Calculated properties

r2SCAN run on Ti5CoSb2 (I4/mcm) finished: N(EF) with SOC = 0.94 per eV per atom